* Cr2Zr2TiO12 [Pbcn]: r2SCAN V/N 17.1 Å^3/atom